| crystal | symmetry | system | theory | remark | volume per atom [Å³ per atom] |
|---|---|---|---|---|---|
| W₂GaC | P6₃/mmc, #194 | under an applied pressure of 3 GPa | hybrid DFT (HSE06) | - | 13 |
| RhCu₃Al₄ | P4/mmm, #123 | - | DFT-PBEsol | - | 13 |
| IrRhZnGa | F4̄3m, #216 | +3% biaxial strain parallel to (110) | MACE-MPA-0 (machine-learned potential) | - | 14 |
| LiBaP | P4/nmm, #129 | - | hybrid DFT (HSE06) | - | 24 |
| Ru₂AuAl₃ | Cmmm, #65 | - | vdW-DF-C09 | - | 14 |
| MgCo₃Mn₆O₁₆ | P3m1, #156 | - | SevenNet-l3i5 (machine-learned potential) | not the ground state | 11 |
| B₂NP | Pmc2₁, #26 | -2.4% biaxial strain parallel to (100) | DFT (r2SCAN) | - | 8 |
| ordered In₀.₇₅Al₀.₂₅As | R3m, #160 | - | HSE12s | - | 27 |
| Sc₄PAsBi₂ | P2/m, #10 | - | DFT (r2SCAN) | - | 23 |
| YPd₂Al | R3̄m, #166 | - | optB88-vdW | - | 19 |
| AlNb₂W₃ | P4/mmm, #123 | - | SCAN+rVV10 | - | 16 |
| Li₂PbGeS₄ | I4̄2m, #121 | - | DFT-PBEsol | - | 20 |